Calculated properties

Q: What does GGA-PBEsol give for hexagonal Cu5 S3(0001) (space group P6₃/mmc, hexagonal)?
A: The surface energy γ is 0.10 J m⁻².

Task: estimate the r²SCAN result for cubic Al2 Mg1 Ru1(111) (space group Fm3̄m, cubic).
Answer: surface energy γ 1.15 J m⁻²

Q: What does r²SCAN give for triclinic Cd4 Hf2 La3 Mg4 O24 Ta3(11̄0) (space group P1, triclinic)?
A: The surface energy γ is 1.37 J m⁻².

Q: What does r²SCAN give for orthorhombic O8 Sn3 Zr1(010) (space group Pmmm, orthorhombic) (another termination)?
A: The surface energy γ is 1.39 J m⁻².

Q: What does r²SCAN give for tetragonal H5 K3 Zn1(110) (space group I4/mcm, tetragonal)?
A: The surface energy γ is 0.32 J m⁻².

Q: What does r2SCAN+rVV10 give for rhombohedral Bi1 O3 Tl1(0001) (space group R3̄, rhombohedral)?
A: The surface energy γ is 0.16 J m⁻².

Q: What does r²SCAN give for the (111) surface of Mg27Cd8SnTe36 (space group Pm) (remark: may be polar)?
A: The surface energy γ is 0.45 J m⁻².

Task: estimate the r²SCAN result for monoclinic Al3 Ni1(001) (space group C2/m, monoclinic) (treated as non-magnetic).
Answer: surface energy γ 1.21 J m⁻²

Q: What does r²SCAN give for rhombohedral Ge1 Si1(022̄1) (space group R3̄m, rhombohedral)?
A: The surface energy γ is 1.35 J m⁻².

Task: estimate the r²SCAN result for monoclinic As2 Se7 Sr10(111̄) (space group P2₁/c, monoclinic) (remark: may be polar).
Answer: surface energy γ 0.55 J m⁻²

Q: What does r²SCAN give for the (100) surface of IrPt3Si2 (space group P-4m2)?
A: The surface energy γ is 2.01 J m⁻².

Q: What does r²SCAN give for the (010) surface of Ni5Si (space group Cmmm)?
A: The surface energy γ is 2.40 J m⁻².

Q: What does r2SCAN+U give for monoclinic Co2 O3(201̄) (space group C2/m, monoclinic)?
A: The surface energy γ is 1.03 J m⁻².

Task: estimate the r²SCAN result for monoclinic Ca7 Cd1 Sb16 Zn16(110) (space group C2/m, monoclinic).
Answer: surface energy γ 0.44 J m⁻²

Task: estimate the r²SCAN result for rhombohedral Ga2 O12 Pb1 Sr3 Ta2(011̄2) (space group R3̄, rhombohedral).
Answer: surface energy γ 1.30 J m⁻²

Task: estimate the r²SCAN result for orthorhombic Cu1 Hf1 K1 S3(011) (space group Cmcm, orthorhombic).
Answer: surface energy γ 0.49 J m⁻²

Q: What does r²SCAN give for tetragonal Ag1 Ba3 Cd1 F3 S3(113) (space group P4̄m2, tetragonal)?
A: The surface energy γ is 0.55 J m⁻².

Q: What does r²SCAN give for cubic Ga2 Ni1(211) (space group Im3̄m, cubic) (treated as non-magnetic)?
A: The surface energy γ is 1.14 J m⁻².

Q: What does r²SCAN give for tetragonal As1 S1 Sc2(110) (space group P4/nmm, tetragonal)?
A: The surface energy γ is 0.63 J m⁻².

Task: estimate the r²SCAN result for orthorhombic Hf1 Ni1(410) (space group Pnma, orthorhombic) (treated as non-magnetic).
Answer: surface energy γ 1.96 J m⁻²

Task: estimate the r2SCAN+rVV10 result for the (021) surface of B2SO6 (space group P21/c).
Answer: surface energy γ 0.36 J m⁻²

Task: estimate the r2SCAN+U result for cubic Ni1 O2(311) (space group Fd3̄m, cubic) (treated as non-magnetic) (remark: may be polar).
Answer: surface energy γ 2.01 J m⁻²

Task: estimate the r²SCAN result for tetragonal Re2 Ti1(101) (space group I4/mmm, tetragonal).
Answer: surface energy γ 3.61 J m⁻²

Task: estimate the r²SCAN result for rhombohedral Ca1 Hf8 O17(21̄1̄3) (space group R3, rhombohedral).
Answer: surface energy γ 1.09 J m⁻²